{"compound": "tetragonal PbS2", "space_group": "#140", "system": "(100) slab, 6.1 Å film", "method": "PBEsol", "surface energy [J m⁻²]": 0.4}
{"compound": "trigonal BiTe", "space_group": "#164", "system": "arsenic dopant on a bismuth site (As_Bi) (site 1 of 3), 1 in 18", "method": "HSE06@PBE", "theoretical electronic gap between occupied and empty levels [eV]": 0.114}
{"compound": "rocksalt YSb", "system": "neutral lithium interstitial defect (Li_i), 32-atom cell, Y-rich", "method": "vdW-DF2", "remark": "doubtful: it includes the strain energy of another functional's geometry", "formation energy E_f [eV]": 0.7}
{"compound": "rhombohedral Zn2SSe", "space_group": "#160", "method": "SevenNet-l3i5 (machine-learned potential)", "V/N [Å³/atom]": 22}
{"compound": "pyrite-type PdSe2", "system": "(001) slab, 9.3 Å film", "method": "LDA", "theoretical bandgap energy [eV]": 0.0, "measured": "PdSe2 (orthorhombic, Pbca): band gap = 0.4 eV (polycrystal, thermal gap, p-type)"}
{"compound": "BP", "space_group": "Imm2", "system": "neutral Li interstitial, under -1.2% of biaxial strain in the (110) plane, 32-atom cell, B-rich", "method": "MACE-MPA-0 (machine-learned potential)", "formation energy E_f [eV]": 0.3}
{"compound": "Li", "system": "(110) film, about 7 Å thick", "method": "PBE", "vacuum work function [eV]": 3.3}
{"compound": "monoclinic FeCo4", "space_group": "#12", "system": "(100) slab, 10.7 Å film", "method": "PBEsol", "vacuum work function [eV]": 4.8}
{"compound": "monoclinic CdSe2O5", "space_group": "#15", "system": "(001) slab, 5.2 Å film", "method": "PET-MAD-S 1.6 (machine-learned potential)", "surface energy [J m⁻²]": 0.3}
{"compound": "CdSb", "space_group": "Pbca", "system": "(010) surface, 4.1 Å film", "method": "PET-OMAD-S+D3(BJ) (machine-learned potential)", "surface energy [J m⁻²]": 0.6}
{"compound": "In3Se2S", "space_group": "Cm", "system": "sheet, 1 layer", "method": "PBE+D3(BJ)", "E_vac − E_CBM [eV]": 4.4}
{"compound": "monoclinic MnFe5", "space_group": "#10", "method": "MACE-MPA-0 (machine-learned potential)", "minimum optical phonon frequency ω_min at the Γ point (imaginary modes negative) [cm⁻¹]": 116.1}
{"compound": "LaSbO4", "space_group": "Pbcn", "system": "Ta substituting for Sb, 1 in 8", "method": "PBE", "remark": "doubtful: it includes the strain energy of another functional's geometry", "substitutional energy [eV]": -6.4}
{"compound": "HgS", "system": "film with its surfaces parallel to the (110) planes, about 10 Å thick, with Se for the outermost S", "method": "PBEsol", "E_vac − E_CBM [eV]": 4.8}
{"compound": "orthorhombic TaNbAsP", "space_group": "#44", "method": "PBEsol", "remark": "doubtful", "average electron speed at the Fermi level [10⁵ m/s]": 3.236}
{"compound": "tetragonal Mo2CuAl5", "space_group": "#123", "system": "neutral aluminum-on-molybdenum antisite defect (Al_Mo) (next to 12 Al), 32-atom cell, from the pure elements", "method": "PBE", "formation energy E_f [eV]": 2.0}
{"compound": "monoclinic Mg2Hg3STe4", "space_group": "#8", "system": "neutral missing magnesium atom (V_Mg) (next to 4 Te), 30-atom cell", "method": "PBE", "remark": "doubtful", "total magnetic moment per cell [μ_B]": 0.280, "largest single-site spin moment (m_max) [μ_B]": 0.031}
{"compound": "AuGaO3", "space_group": "Cc", "method": "PBE+D3(BJ)", "remark": "doubtful: it includes the strain energy of another functional's geometry", "formation enthalpy [eV/atom]": -0.8}
{"compound": "monoclinic Mg3Zn2O5", "space_group": "#12", "system": "neutral magnesium-on-zinc antisite defect (Mg_Zn), 30-atom cell, from the pure elements", "method": "SevenNet-0+D3(BJ) (machine-learned potential)", "formation energy E_f [eV]": -2.9}
{"compound": "trigonal Ga3PSb2", "space_group": "#156", "system": "mercury dopant on a gallium site (Hg_Ga) (site 6 of 6), 5.56% Hg", "method": "PBE", "lattice parameter along the a axis [Å]": 4.213, "unit-cell parameter c [Å]": 21.06, "⟨d⟩ from the doped site to its 4 NNs [Å]": 2.652, "atomic volume change ΔΩ/Ω_0 [%]": 0.434}
{"compound": "triclinic InGa3Al2P6", "space_group": "#1", "method": "PBEsol+D3", "theoretical width of the largest electronic gap close to E_F [eV]": 1.387, "theoretical electronic gap between occupied and empty levels [eV]": 1.387}
{"compound": "monoclinic Ru2SnSeS2", "space_group": "#7", "system": "(010) slab, 12.0 Å film", "method": "PBEsol", "vacuum work function [eV]": 4.4}
{"compound": "orthorhombic AlIn2Ga3Sb6", "space_group": "#21", "method": "SevenNet-0 (machine-learned potential)", "V/N [Å³/atom]": 26}
{"compound": "rhombohedral ZrGe2Si3N8", "space_group": "#166", "method": "PET-OMat-S (machine-learned potential)", "formation enthalpy [eV/atom]": -0.6}